Simulation summary

We ran rev-vdW-DF2 on the reaction MoH2(cyclo[CCHCHCHCH])(Cp)* → MoH2(Cp)* + cyclo[CCHCHCHCH]* on Mo(111) and found that its Mo-C distance in the transition state (breaking bond) is 2.37 Å, its magnitude of the transition state's imaginary frequency (rigid slab) is 86 cm-1, its net Bader charge on the adsorbate in the transition state is -1.72 e and its zero-point correction to the forward barrier is 0.02 eV.